{"formula": "EtSH adsorbed on bare monoclinic ZrO2(001)", "case": "coverage 0.93 per nm², reacted: split into C2H5S (on Zr) and H (on O), 1 S-H bond opened", "xc": "RPBE-D3//r²SCAN+rVV10", "remark": "not checked against measurements; the surface is metastable, as it has a lower form; other products may be lower", "reactive adsorption energy relative to the gas-phase molecule (negative = exothermic) [eV]": -1.53}
{"formula": "XeF2 adsorbed on bare monoclinic HfO2(001)", "case": "coverage 0.95 per nm², reacted: split into Xe (on Hf) and 2 × F (on Hf), 2 Xe-F bonds opened", "xc": "HSE06-D3//r²SCAN+rVV10", "remark": "not checked against measurements; the surface is metastable, as it has a lower form; other products may be lower", "reactive adsorption energy relative to the gas-phase molecule (negative = exothermic) [eV]": -4.66}
{"formula": "SiMe3Cl adsorbed on bare α-Al2O3(1-102)", "case": "coverage 0.82 per nm², reacted: split into SiC3H9 (on O) and Cl (on Al), 1 Si-Cl bond opened", "xc": "RPBE-D3//r²SCAN+rVV10", "remark": "not checked against measurements; other products may be lower", "reactive adsorption energy relative to the gas-phase molecule (negative = exothermic) [eV]": -1.39}
{"formula": "InMe3 adsorbed on bare 4H-SiC(11-20)", "case": "coverage 0.93 per nm², reacted: split into InCH3 (on C and Si), CH3 (on Si) and CH3 (on C), 2 In-C bonds opened", "xc": "rev-vdW-DF2//r²SCAN+rVV10", "remark": "the same calculation in r2SCAN+rVV10 missed its lab check; other products may be lower", "reactive adsorption energy relative to the gas-phase molecule (negative = exothermic) [eV]": -5.07}
{"formula": "EtOH adsorbed on β-Si3N4(0001) with 6.0 Cl and 6.0 NH per nm²", "case": "coverage 0.67 per nm², reacted: split into C2H5O (on Si) and HCl (with Cl from the surface, unbound), 1 O-H bond opened", "xc": "rev-vdW-DF2//r²SCAN+rVV10", "remark": "not checked against measurements; other products may be lower", "reactive adsorption energy relative to the gas-phase molecule (negative = exothermic) [eV]": -0.56}
{"formula": "acetic acid adsorbed on bare diamond(100), with symmetric dimers (2×1)", "case": "coverage 0.99 per nm², reacted: split into C2H3O2 (on C) and H (on C), 1 O-H bond opened", "xc": "HSE06-D3//r²SCAN+rVV10", "remark": "the same calculation in r2SCAN+rVV10 missed its lab check; other products may be lower", "reactive adsorption energy relative to the gas-phase molecule (negative = exothermic) [eV]": -4.64}
{"formula": "C2H4 adsorbed on Si0.5Ge0.5(100), with OH on each dimer's Si and H on its Ge, on alternate sides of the row", "case": "coverage 0.82 per nm², reacted: 1 of its C on 1 Si, 1 of its C on 1 Ge, inserted into a surface bond, and in the surface 1 Ge-Si bond opened", "xc": "ωB97M-V//r²SCAN+rVV10", "remark": "not checked against measurements; one random arrangement of the alloy; other products may be lower", "reactive adsorption energy relative to the gas-phase molecule (negative = exothermic) [eV]": -1.32}
{"formula": "GaEt3 adsorbed on fluorinated rutile TiO2(110), with 5.2 terminal F and 5.2 bridging F per nm²", "case": "coverage 0.87 per nm², reacted: split into GaC4H10 (on F) and C2H5 (on F), 1 Ga-C bond opened", "xc": "r²SCAN+rVV10", "remark": "not checked against measurements; a self-trapped state could be lower; the gap nearly closes, so it's sensitive to the cell and method; depends on the slab's thickness; the surface is metastable, as it has a lower form", "reactive adsorption energy relative to the gas-phase molecule (negative = exothermic) [eV]": -2.05}
{"formula": "Hf(NEtMe)4 adsorbed on Ge(100)-(2×1), with one OH and one H on each dimer, and every OH on the same side of the row", "case": "coverage 0.39 per nm², reacted: HfC12H33N4 (with H from the surface, on O)", "xc": "ωB97M-V//r²SCAN+rVV10", "remark": "not checked against measurements; other products may be lower", "reactive adsorption energy relative to the gas-phase molecule (negative = exothermic) [eV]": -2.64}
{"formula": "CF2 adsorbed on AlN(0001), with OH on three in four of the top Al atoms and H2O on the rest", "case": "coverage 1.00 per nm², reacted: CHF2 (with H from the surface, on O)", "xc": "rev-vdW-DF2//r²SCAN+rVV10", "remark": "not checked against measurements; the slab has an unscreened polarization field; the surface is metastable, as it has a lower form; other products may be lower", "reactive adsorption energy relative to the gas-phase molecule (negative = exothermic) [eV]": -2.94}
{"formula": "ZnEt2 adsorbed on GaAs(100)-(2×2), ending in As-S pairs", "case": "coverage 0.78 per nm², reacted: split into ZnC2H5 (on As and S) and C2H5 (on As), 1 Zn-C bond opened", "xc": "rev-vdW-DF2//r²SCAN+rVV10", "remark": "not checked against measurements; other products may be lower", "reactive adsorption energy relative to the gas-phase molecule (negative = exothermic) [eV]": -1.96}
{"formula": "NF3 on the bare InP(110) surface", "case": "coverage 0.68 per nm², reacted: split into N (on In and P), 2 × F (on P) and F (on In), 3 F-N bonds opened", "xc": "ωB97M-V//r²SCAN+rVV10", "remark": "the same calculation in r2SCAN+rVV10 missed its lab check; other products may be lower", "reactive adsorption energy relative to the gas-phase molecule (negative = exothermic) [eV]": -8.67}
{"formula": "F2 on pristine rutile-type SnO2(110)", "case": "coverage 0.78 per nm², reacted: split into 2 × F (on Sn), 1 F-F bond opened", "xc": "r²SCAN+rVV10", "remark": "not checked against measurements; depends on the slab's thickness", "reactive adsorption energy relative to the gas-phase molecule (negative = exothermic) [eV]": -4.44}
{"formula": "XeF2 adsorption on fluorinated bixbyite In2O3(111), bridging F coverage 3.4 nm⁻²", "case": "coverage 0.56 per nm², reacted: split into XeF (on O) and F (on In), 1 Xe-F bond opened", "xc": "r²SCAN+rVV10", "remark": "not checked against measurements; other products may be lower", "reactive adsorption energy relative to the gas-phase molecule (negative = exothermic) [eV]": -1.14}
{"formula": "RuO4 adsorbed on Si(110), with one H on each top Si atom", "case": "coverage 0.80 per nm², reacted: split into RuO3H (with H from the surface, on Si) and O (on Si), 1 Ru-O bond opened", "xc": "RPBE-D3//r²SCAN+rVV10", "remark": "not checked against measurements; other products may be lower", "reactive adsorption energy relative to the gas-phase molecule (negative = exothermic) [eV]": -4.26}
{"formula": "GeH4 on a (2×1)-O overlayer at threefold hollows on W(110), θ_O = 1/2 ML", "case": "coverage 0.88 per nm², reacted: split into GeH3 (on W) and H (on W), 1 Ge-H bond opened", "xc": "r²SCAN+rVV10", "remark": "not checked against measurements; other products may be lower", "reactive adsorption energy relative to the gas-phase molecule (negative = exothermic) [eV]": -1.70}
{"formula": "SiMe3Cl adsorbed on bare rutile GeO2(110)", "case": "coverage 0.93 per nm², reacted: split into SiC3H9 (on O) and Cl (on Ge), 1 Si-Cl bond opened", "xc": "RPBE-D3//r²SCAN+rVV10", "remark": "not checked against measurements; depends on the slab's thickness; other products may be lower", "reactive adsorption energy relative to the gas-phase molecule (negative = exothermic) [eV]": -1.47}
{"formula": "hexafluorobutadiene adsorbed on GaN(0001), with NH2 on three in four of the top Ga atoms and NH3 on the rest", "case": "coverage 0.95 per nm², reacted: split into C4H2NF5 (with NH2 from the surface, unbound) and F (on Ga), 1 C-F bond opened", "xc": "r²SCAN+rVV10", "remark": "not checked against measurements; the slab has an unscreened polarization field; other products may be lower", "reactive adsorption energy relative to the gas-phase molecule (negative = exothermic) [eV]": -2.41}
{"formula": "atomic nitrogen adsorbate on unpassivated IrO2(110)", "case": "coverage 0.83 per nm², reacted: NO (with O from the surface, on Ir)", "xc": "vdW-DF2", "remark": "the same calculation in r2SCAN+rVV10 missed its lab check; the thin slab distorts; other products may be lower", "reactive adsorption energy relative to the gas-phase molecule (negative = exothermic) [eV]": -4.37}
{"formula": "SiH2(NEt2)2 adsorbed on bare Cu2O(111)", "case": "coverage 0.81 per nm², reacted: split into SiC8H21N2 (on Cu and O) and H (on Cu), 1 Si-H bond opened", "xc": "ωB97M-V//r²SCAN+rVV10", "remark": "not checked against measurements; other products may be lower", "reactive adsorption energy relative to the gas-phase molecule (negative = exothermic) [eV]": -3.56}
{"formula": "InMe3 adsorbed on α-cristobalite SiO2(101) with 4.9 OCH3 per nm²", "case": "coverage 0.61 per nm², reacted: split into InC2H6 (on O) and C2H6 (with CH3 from the surface, unbound), 1 In-C bond opened", "xc": "RPBE-D3//r²SCAN+rVV10", "remark": "not checked against measurements; other products may be lower", "reactive adsorption energy relative to the gas-phase molecule (negative = exothermic) [eV]": -2.14}
{"formula": "OH on a free-standing MoSe2 monolayer", "case": "coverage 0.66 per nm², reacted: split into O (on Mo) and SeH (with Se from the surface, unbound), 1 O-H bond opened", "xc": "HSE06-D3//r²SCAN+rVV10", "remark": "not checked against measurements; other products may be lower", "reactive adsorption energy relative to the gas-phase molecule (negative = exothermic) [eV]": -0.11}
{"formula": "O3 adsorbed on Co(0001), with a full layer of H in fcc hollows", "case": "coverage 1.19 per nm², reacted: split into O2H (with H from the surface, on Co) and O (on Co), 1 O-O bond opened", "xc": "rev-vdW-DF2", "remark": "not checked against measurements; other products may be lower", "reactive adsorption energy relative to the gas-phase molecule (negative = exothermic) [eV]": -3.61}
{"formula": "HBr on fluorinated cubic bixbyite Y2O3(111) at 9.3 F nm⁻²", "case": "coverage 0.52 per nm², reacted: split into Br (on Y) and H (on O), 1 Br-H bond opened", "xc": "r²SCAN+rVV10", "remark": "not checked against measurements; one of several forms of this termination; other products may be lower", "reactive adsorption energy relative to the gas-phase molecule (negative = exothermic) [eV]": -1.79}